Cu5Ir3Ti8 [P4mm, no. 99]
functional: mBEEF
mean density of states in a window of roughly ±0.4 eV centred on E_F: 0.867 states/eV per atom

Fe3Ir13 [Amm2]
functional: TM
mean density of states in a window of roughly ±0.4 eV centred on E_F: 1.021 states/eV per atom
spin polarization ratio near the Fermi energy: 1.16 %
maximum site-projected spin moment: 2.800 μ_B

Nb8TaZr3 [R3m, no. 160]
functional: PBEsol
mean density of states in a window of roughly ±0.4 eV centred on E_F: 1.421 states/eV per atom

WNb5HfN7 [I4mm, no. 107]
functional: OFR2
mean density of states in a window of roughly ±0.4 eV centred on E_F: 0.382 states/eV per atom